First-principles data

Mo (Im-3m), randomly placed Nb atoms on Mo sites, 12.0 per 100 lattice sites by r2SCAN on PBEsol geometries => approximate Mo share of the projected DOS at the Fermi level 90 %, approximate Nb share of the projected DOS at the Fermi level 10 %
N-doped Pca2₁ HfO2 with N substituting on 3.12% of the anion sublattice and compensating O vacancies on 1.56% of O sites, (001)-oriented film under -2% in-plane biaxial strain, Hf32O61N2 cell, homogeneous switching through the tetragonal structure by DFT (LDA) (remark: the same calculation in r2SCAN+rVV10 missed its lab check; real films switch at far lower fields) => intrinsic coercive field from max. dE/dP along the path, forward switching 16.0 MV/cm, intrinsic switching field from the maximum slope of the energy path, backward 12.8 MV/cm
Si2H6* dissociation to SiH3SiH2* + H* on F/Ru(0001) with 11.8 F atoms/nm², in-plane cell area 1.02 nm² by harmonic transition-state theory on optB88-vdW//rev-vdW-DF2 (remark: the same calculation in rev-vdW-DF2 missed its lab check on clean surfaces' barriers; an adsorbed state may be short-lived; the barrier may be too high, as the path starts above the reactants' lowest state; an earlier saddle may be higher) => lg(k_rev/s⁻¹) at 300 °C, site-normalised, unit coverages 6.2
diffusion of the pair of substitutional S and a vacancy on Al sites in bulk Al3Sc by DFT-r2SCAN (remark: this method missed its lab check) => Em 1.40 eV
A-La2O3, Zr dopant on a La site paired with a F dopant on an O site, charge -1, spin 1/2, on the O site with 6 La at a mean 2.73 Å, about C1 symmetry, nucleus: Zr with 5 O at 2.05 to 2.20 Å, part of the defect, 4.22 Å from the atom with the most spin by PBEsol on HSE06 geometries (remark: the cell is far too small for this state; the isotropic part is numerically unsure by about 3 MHz; the isotropic part lacks core polarization) => ⁹¹Zr Fermi contact term A_iso 1.64 MHz
near-interface hydrogen interstitial in a-Al2O3/bixbyite-In2O3(001), 2.3 Å deep on the bixbyite In2O3 side of interface 1, +1 charge state bonded to 1 O, -1 charge state bonded to 2 In by TASK (remark: one site in one model; a metastable level in HSE06; its depth differs with its charge; the same calculation in HSE06 missed its lab check) => ε(0/-1) relative to the valence band maximum of bixbyite In2O3 0.82 eV
H interstitial near the SiO2/GaN(1-100) interface, on the a-SiO2 side, 0.1 Å from interface 1, bonds: 1 O at charge +1, 1 Si at charge -1 by TASK (remark: one site in one model; its depth differs with its charge; the same calculation in HSE06 missed its lab check) => Et − Ev (+1/-1), GaN 2.45 eV
RuO4 on unpassivated, bare Al(111), non-dissociative adsorption, θ = 0.91 nm⁻² by vdW-DF2 (remark: the slab relaxes otherwise than in r2SCAN+rVV10; at best metastable, as a reacted form is lower in r2SCAN+rVV10) => minimum O-Al distance between adsorbate O and surface Al 1.73 Å
gas-phase dissociative attachment Ni(CO)(PH3) + e⁻ → CO + Ni(PH3)⁻, with Ni(PH3)⁻ held together only loosely by B2GP-PLYP-D3(BJ)//ωB97X-D3(BJ) (remark: not checked against measurements; the double hybrid and the other functionals disagree) => 0 K thermochemical threshold energy 3.31 eV
clean GaAs(110), band of the antisymmetric C-H stretch of CH3 bonded to Si (6 modes per cell) at the reacting site after the step SiMe3(NMe2) → SiMe3* + NMe2*, in-plane cell area of 1.4 nm² by DFT-PBEsol (remark: the product may have lower forms) => intensity-weighted centroid of the harmonic frequencies 3024 1/cm
bare monoclinic ZrO2(001) substrate, ordered monolayer of the carboxylic acid C19H38O2 (R-COOH → RCOO* + H*, R = octadecyl, H* on a surface anion) by r2SCAN+rVV10 on rev-vdW-DF2 geometries (remark: not checked against measurements; the surface may rebuild to a lower form; a small difference, which magnifies errors; at one density or more, includes a rearrangement of the surface) => energy change per molecule added on taking the packing density from 2.48 to 3.73 per nm² (negative if energy is released) -3.9 eV
gas-phase dissociation WCl5(OtBu)⁺ → WCl4(OtBu) + Cl⁺ by ωB97M-V//ωB97X-D3(BJ) (remark: not checked against measurements; the ion is at best metastable) => dissociation energy at 0 K 5.58 eV
aqueous conversion of [In(C2H3N3)2(OH)(H2O)3]²⁺ (octahedral, singlet, ligand bound by 2 ring N, protonated at ring N ×2) to [In(C2H3N3)2(OH)(H2O)4]²⁺ (pentagonal bipyramidal, singlet, ligand bound by 2 ring N, protonated at ring N ×2), balanced by liquid water; ligand, in any protonation state: 1,2,4-triazole by LC-ωPBE-D3(BJ)/SMD//B3LYP-D4 with no outer waters (remark: not checked against measurements) => standard ΔG at 25 °C 10.2 kJ mol⁻¹
theta-Al2O3, H interstitial, overall spin moment 0 μB when the defect charge is +1, 1 μB when it is 0 by DD-r2SCAN + one-dimensional multiphonon theory with HSE06 coupling (remark: one charge is never the lowest (negative U); from an extrapolated curve; other routes probably dominate; near or past the s-wave limit, so it only shows fast capture; such values missed their lab check badly, and real capture can be far faster) => direct non-radiative multiphonon capture cross-section for electrons at 300 K, defect initially in charge state +1 4.7e-13 cm²
4H-SiC (P63mc), As on Si's site next to Mg on Si's site, 4H polytype, charge 0, spin 1/2, on the quasi-cubic site of Si and the quasi-cubic site of Si, about C1 symmetry by r2SCAN on HSE06 geometries => net spin magnetization summed over all As sites 0.00 electrons, net spin magnetization summed over all C sites 0.92 electrons, net spin magnetization summed over all Mg sites 0.05 electrons, net spin magnetization summed over all Si sites 0.03 electrons
a-InGaO (In:Ga = 1:1), O atom (bonded to 1 In and 2 Ga; 3.32 Å from the defect) at an O vacancy (charge +2; the missing O was bonded to 2 In and 1 Ga; nearest metals In at 2.3 Å, In at 2.4 Å, Ga at 3.3 Å, In at 3.4 Å and In at 3.6 Å) by HSE06 on r2SCAN geometries (remark: such values missed their lab check; a learned potential made the glass) => oxygen-17 quadrupolar coupling C_Q 5.58 MHz